{"formula": "Lu2Se", "sg": "P63/mmc, no. 194", "case": "partner: Mg(0001)", "xc": "PBEsol", "work of adhesion to Mg(0001) by PBEsol [J/m²]": 1.57, "wetting ratio with Mg(0001) by PBEsol": 1.252, "energy of the interface with Mg(0001) by PBEsol [J/m²]": 0.23}
{"formula": "As2NiTh", "sg": "P4/nmm, no. 129", "case": "partner: Mg(0001), face: (1 1 0)", "xc": "PBEsol", "work of adhesion to Mg(0001) by PBEsol [J/m²]": 2.03, "wetting ratio with Mg(0001) by PBEsol": 1.612}
{"formula": "Er2OsAl3", "sg": "P63/mmc", "case": "partner: Mg(0001), face: (0 0 1)", "xc": "PBEsol", "work of adhesion to Mg(0001) by PBEsol [J/m²]": 1.94, "wetting ratio with Mg(0001) by PBEsol": 1.542}